{"compound": "SrPtSn", "space_group": "Pnma, orthorhombic", "method": "r²SCAN+rVV10", "maximum plasma energy ħω_p [eV]": 3.90, "ratio of the largest to the intermediate principal plasma frequency": 1.1}
{"compound": "ThP2", "space_group": "Pnma", "method": "r²SCAN+rVV10", "maximum plasma energy ħω_p [eV]": 1.28, "ratio of the largest to the intermediate principal plasma frequency": 1.1}